DFT results

Fr2SbAs2 (C2/m, No. 12) | r2SCAN | E_f: -0.50 eV per atom
cobalt sulfarsenide (CoAsS) (Pmn21, No. 31), neutral antisite arsenic on the cobalt sublattice (AsCo), 24-atom supercell | r2SCAN | DOS near EF (about ±0.4 eV): 0.300 states/eV per atom
SrCa2P2 (P-3m1) | PBEsol (remark: doubtful: it relaxed to a cell whose proportions differ from the given one's by over 8%) | incompressibility: 44 GPa
Hf-Zr-Zn compound HfZr12Zn3 (P4/mmm, No. 123), neutral carbon interstitial (C_i), 32-atom supercell | WC | DOS near EF (about ±0.4 eV): 1.023 states/eV per atom
Hf3CoSi3 (hafnium cobalt silicide) (C2/m, No. 12), germanium dopant on a silicon site (GeSi) (next to 3 Co, 5 Hf and 1 Si), 1 out of 18 | vdW-DF2 | DOS near EF (about ±0.4 eV): 0.515 states/eV per atom
Mg-Ag-Cu compound MgAg2Cu (Fm-3m, No. 225), (110) face, t_film = 6.7 Å | rev-vdW-DF2 (remark: doubtful) | DOS near EF (about ±0.2 eV): 0.409 states/eV per atom
Ca-Mg-La compound CaMg4La5 (P4/mmm, No. 123) | HSE06 (remark: doubtful: it includes the strain energy of another functional's geometry) | E_f: -0.12 eV per atom
ZrWMoN2 (zirconium tungsten molybdenum nitride) (Cc, No. 9), (010) face, t_film = 5.2 Å | PET-MAD-S 1.6 (machine-learned potential) | surface energy: 2.47 J m⁻²
CuAgAu2O4 (copper silver gold oxide) (P21/m, No. 11) | rev-vdW-DF2 | mass density: 9.139 g/cc | mean NN distance: 1.960 Å | a: 5.937 Å | cell length b: 3.098 Å | lattice parameter c: 12.60 Å | conventional unit cell angle β: 99.24 °
Pd-Ag compound PdAg8 (I4/mmm, No. 139), (110) face, t_film = 12.1 Å | HSE06 | E_vac − EF: 4.15 eV
MgLaNi2Si2 (magnesium lanthanum nickel silicide) (C2/m, No. 12), iron dopant on a nickel site (FeNi), 1 out of 8 | LDA | DOS near EF (about ±0.4 eV): 0.601 states/eV per atom | spin polarisation near the Fermi level: -0.46 % | net magnetic moment of the simulation cell (spin only): 1.646 μ_B | largest atomic spin magnetic moment: 1.644 μ_B
LiAg3Ru2O6 (C2/m), (010) surface, 4.4 Å film | HSE06 | CBM depth below vacuum: 5.29 eV
Au-Ga compound AuGa (P63/mmc, No. 194), (11-20) face, t_film = 7.7 Å | r2SCAN+SOC | DOS near EF (about ±0.2 eV): 0.334 states/eV per atom
Mg2VI6 (magnesium vanadium iodide) (C2/m, No. 12), sheet, 1 ML | r2SCAN+rVV10 | VBM depth below vacuum: 5.42 eV
In5P2As2Sb (Cm, No. 8), neutral antisite antimony on the indium sublattice (SbIn) (next to 3 P and 1 Sb), 30-atom supercell | HSE06 | computed largest gap near EF: 0.539 eV | computed energy separation between the highest filled and lowest empty states: 0.539 eV
Sr2Bi2O2Te3 (C2/m, No. 12) | PBEsol | shear modulus (VRH average): 18.81 GPa | E_VRH: 47.93 GPa | ν_VRH: 0.274 | vL (polycrystal): 2.986 km/s | isotropic aggregate VS: 1.665 km/s